First-principles data

At the r²SCAN+rVV10 level, a Sn atom (bonded to 4 C) of gaseous tetraethyltin (SnEt4) (free gas-phase molecule) shows a Sn–C bond length of 2.17 Å.